Computed values

Formula; System; Functional; Remark; Result
bare Cu(111); "reaction Si(OH)(OtBu)3 → C12H27O4Si* + H* (by O-H scission; Si(OH)(OtBu)3 = tris(tert-butoxy)(hydroxy)silane) at a full inhibitor layer of butanethiol (bound by BuSH → C4H9S* + ½ H2; 6.1 per nm²), less one molecule per cell,, 1.48 nm² cell, gas at 10 Pa"; transition-state theory on rev-vdW-DF2//r²SCAN+rVV10; "not checked against measurements; a surface atom is drawn up, over an unknown barrier; from a constrained structure, not a true saddle; the final products' energy is unknown; the inhibitors move aside, over an unknown barrier; with estimated vibrations"; "log10 of the net rate per site in s⁻¹ at 150 °C, ignoring competing reactions -31.9; log10 of the net rate per site in s⁻¹ at 250 °C, ignoring competing reactions -26.2; log10 of the net rate per site in s⁻¹ at 350 °C, ignoring competing reactions -22.2"
clean (110) surface of molybdenum; "reaction MoCl5 → MoCl4* + Cl* at a full inhibitor layer of phenylphosphonic acid (bound by PhPO3H2 → PC6H6O3* + ½ H2; 2.0 per nm²), less one molecule per cell,, 1.54 nm² surface unit cell, gas-phase pressure of 10 Pa"; transition-state theory on rev-vdW-DF2//r²SCAN+rVV10; "not checked against measurements; its electronic state is in doubt; the product can fall back, so it assumes a further step that takes 1 s; with estimated vibrations"; "log10 of the net rate per site in s⁻¹ at 250 °C, ignoring competing reactions -0.7; log10 of the net rate per site in s⁻¹ at 400 °C, ignoring competing reactions -0.5; log10 of the net rate per site in s⁻¹ at 550 °C, ignoring competing reactions -0.4"
a-SiO₂ (4.1 OH/nm²); bis(N,N'-diisopropylacetamidinato)cobalt adsorbed, 1.45 nm² of surface per supercell; rev-vdW-DF2//r²SCAN+rVV10; "not checked against measurements; one patch of a glass that a learned potential made; the slab has a lower form"; molecular adsorption energy (negative if bound) -1.35 eV
clean (110) surface of tungsten; "reaction HfCp(NMe2)3 → Hf(C5H5)(NMe2)2* + NMe2* (HfCp(NMe2)3 = (cyclopentadienyl)tris(dimethylamido)hafnium) at a full inhibitor layer of butyltrihydroxysilane (bound by Si(nBu)(OH)3 → SiC4H11O3* + ½ H2; 5.4 per nm²), less one molecule per cell,, 1.48 nm² surface unit cell, gas-phase pressure of 10 Pa"; transition-state theory on rev-vdW-DF2//r²SCAN+rVV10; "not checked against measurements; from a constrained structure, not a true saddle; the final products' energy is unknown; the reference layer relaxed to a lower form; with estimated vibrations"; "log10 of the net rate per site in s⁻¹ at 150 °C, ignoring competing reactions -107.0; log10 of the net rate per site in s⁻¹ at 250 °C, ignoring competing reactions -87.9; log10 of the net rate per site in s⁻¹ at 350 °C, ignoring competing reactions -74.9"
Mo native oxide, modeled as a-MoO₃ with 4.1 OH/nm²; "reaction O-H* + Ru(tmm)(CO)3 → O-Ru(CO)3(tmm·H)* (Ru(tmm)(CO)3 = tricarbonyl(trimethylenemethane)ruthenium) at a full inhibitor layer of aniline (bound by aniline + OH* → C6H6N* + H2O; 2.7 per nm²), less one molecule per cell,, 1.46 nm² of surface per supercell"; optB88-vdW//r²SCAN+rVV10; "not checked against measurements; a structure isn't fully relaxed; one patch of a glass that a learned potential made"; ΔE, separated reactants → adsorbed products -0.73 eV
bare NiSi(010), in the setting Pnma, whose b is the shortest axis; "reaction HfCp(NMe2)3 → C11H22HfN3* + H* (by C-H scission; HfCp(NMe2)3 = (cyclopentadienyl)tris(dimethylamido)hafnium), 1.13 nm² cell"; r²SCAN+rVV10; "not checked against measurements; the slab has a lower form"; ΔE, separated reactants → adsorbed products -1.67 eV
pristine (100) surface of TiN; "(ethylcyclopentadienyl)(pyrrolyl)ruthenium adsorbed on a full inhibitor layer of acetic acid (bound by AcOH → C2H3O2* + ½ H2; 5.6 per nm²), less one molecule per cell,, 1.78 nm² of surface per supercell"; transition-state theory on optB88-vdW//r²SCAN+rVV10; "not checked against measurements; its electronic state is in doubt; with estimated vibrations"; "Arrhenius E_des for intact molecular desorption at 250 °C 1.52 eV; decadic logarithm of the molecular desorption rate constant in s⁻¹ at 150 °C -0.2; decadic logarithm of the molecular desorption rate constant in s⁻¹ at 250 °C 3.3; decadic logarithm of the molecular desorption rate constant in s⁻¹ at 350 °C 5.6"
a-WO₃ surface (4.1 OH nm⁻²) representing the native oxide of tungsten; "reaction C6H11O* + H* → C6H12O at a full inhibitor layer of 3-hexyne (bound by hexyne + H* → C6H11*; 2.7 per nm²), 1.46 nm² of surface per supercell"; transition-state theory on r²SCAN+rVV10; "this method missed its lab check on layers' densities and losses; one patch of a glass that a learned potential made; the loss may only thin the layer"; "log10 of the net rate per site in s⁻¹ at 150 °C, ignoring competing reactions -8.2; log10 of the net rate per site in s⁻¹ at 250 °C, ignoring competing reactions -4.2; log10 of the net rate per site in s⁻¹ at 350 °C, ignoring competing reactions -1.5; log10 of the net rate per site in s⁻¹ at 450 °C, ignoring competing reactions 0.4"
amorphous HfO2 with 6.7 OH per nm²; reaction Mo(NMe2)4 → Mo(NMe2)3* + NMe2* (Mo(NMe2)4 = tetrakis(dimethylamido)molybdenum), 1.19 nm² cell, gas at 10 Pa; transition-state theory on rev-vdW-DF2//r²SCAN+rVV10; "this method missed its lab check on sticking probabilities; a lower path may exist; a spin crossing wasn't calculated; a structure isn't fully relaxed; crowded by its periodic images; one patch of a glass that a learned potential made; other bonds change too; the path was followed in a higher electronic state; with estimated vibrations"; log10[k(250 °C)/s⁻¹] for the adsorbed precursor state reacting 0.1
amorphous Al2O3 with 7.2 OH per nm²; "MoO2Br2 adsorbed on a full inhibitor layer of acetic acid (bound by AcOH + OH* → C2H3O2* + H2O; 5.4 per nm²), less one molecule per cell,, 1.11 nm² cell"; optB88-vdW//r²SCAN+rVV10; "not checked against measurements; one patch of a glass that a learned potential made; the reference layer relaxed to a lower form; the slab has a lower form"; molecular adsorption energy (negative if bound) -1.11 eV
clean (0001) surface of cobalt; "reaction Ru(EtCp)2 → Ru(EtCp)* + EtCp* (Ru(EtCp)2 = bis(ethylcyclopentadienyl)ruthenium) at a full inhibitor layer of bis(dimethylamino)dimethylsilane (bound by SiMe2(NMe2)2 → SiC6H17N2* + ½ H2; 0.7 per nm²), 1.47 nm² surface unit cell, gas-phase pressure of 10 Pa"; transition-state theory on optB88-vdW//r²SCAN+rVV10; "not checked against measurements; from a constrained structure, not a true saddle; the inhibitors move aside, over an unknown barrier; with estimated vibrations"; log10[k(250 °C)/s⁻¹] for the adsorbed precursor state reacting 8.6
bare Ru(0001); "triethylaluminium adsorbed on a full inhibitor layer of butanethiol (bound by BuSH → C4H9S* + ½ H2; 5.7 per nm²), less one molecule per cell,, 1.57 nm² cell"; transition-state theory on r²SCAN+rVV10; "not checked against measurements; with estimated vibrations"; decadic logarithm of the molecular desorption rate constant in s⁻¹ at 150 °C 12.1